Computed values

1. CuPt-ordered GaAlAs2 [R3m], (11-20) surface: DFT-r2SCAN (remark: on (11−20), next to Al and As) dissociation barrier of adsorbed H₂ (r2SCAN) 0.81 eV, H₂ dissociation barrier starting from the gas-phase molecule at the r2SCAN level 0.751 eV, EFS(H₂ dissociation, adjacent fragments, r²SCAN) -0.24 eV
2. (100) orthorhombic Lu₂W₃O₁₂ surface: DFT-r2SCAN (remark: on (100), next to O and W) dissociation barrier of adsorbed H₂ (r2SCAN) 1.86 eV, H₂ dissociation barrier starting from the gas-phase molecule at the r2SCAN level 1.689 eV, EFS(H₂ dissociation, adjacent fragments, r²SCAN) 0.96 eV, r²SCAN transition state energy for dissociative chemisorption of H₂ 1.69 eV
3. (0001) In9 Ni2 Rb1 surface [P6/mmm]: DFT-r2SCAN (remark: on the RbNi2In3 side of (0001), next to Ni) dissociation barrier of adsorbed H₂ (r2SCAN) 0.07 eV, EFS(H₂ dissociation, adjacent fragments, r²SCAN) -0.14 eV
4. ZrCuSiAs-type LaZnAsO [P4/nmm], (102) surface: DFT-r2SCAN (remark: on (102), next to La and O) dissociation barrier of adsorbed H₂ (r2SCAN) 0.74 eV, H₂ dissociation barrier starting from the gas-phase molecule at the r2SCAN level 0.643 eV, r²SCAN transition state energy for dissociative chemisorption of H₂ 0.64 eV